Simulation summary

When InGaBiCl (space group P3m1) is calculated with DFT (LDA), the N(E) within ~0.2 eV of E$_{F}$ is 0.334 states/eV per atom.
When L10 ZnPt is calculated with DFT (PBE), the bulk resistivity × MFP, directional mean is 10.83 10⁻¹⁶ Ω m², the ρλ perpendicular to the c-axis is 12.93 10⁻¹⁶ Ω m², the ρλ along the c-axis is 8.175 10⁻¹⁶ Ω m², the Poisson's ratio (Hill) is 0.337, the v$_{L}$ (polycrystal) is 4.204 km/s and the transverse elastic wave velocity in the polycrystal is 2.084 km/s.
We ran DFT (PBEsol) on ZrSiC$_{2}$ (space group Cm) and found that its ΔH$_{f}$ is -0.01 eV/atom.
We ran DFT (PBE) on Ta2WMoSi8 (space group Cmm2) (-3% biaxial strain in the (100) plane) and found that its largest Si–ligand distance in the first coordination shell is 2.667 Å and its out-of-plane strain normal to (100) is 0.925 %.
When GeSb$_{2}$Se$_{2}$Te$_{2}$ (space group R$\bar{3}$m) is calculated with DFT (PBE), the lowest optical phonon frequency at Γ (imaginary shown as negative) is -86.52 cm⁻¹.
When ordered Mg$_{0.5}$Zn$_{0.5}$Se (space group Fd$\bar{3}$m) is calculated with PET-OMat-S (machine-learned potential), the maximum zone-centre vibrational frequency of the computational cell is 270.9 cm⁻¹ and the total-energy difference E − E(ordered R$\bar{3}$m) is 0.005 meV per atom.
We ran optB88-vdW+U on ZnMgSi$_{2}$O$_{6}$ (space group R3) and found that its effective mass of electrons is 0.40 m_e.
We ran WC on ZrHfSi$_{2}$O$_{8}$ (space group I$\bar{4}$m2) and found that its ΔH$_{f}$ is -3.33 eV/atom.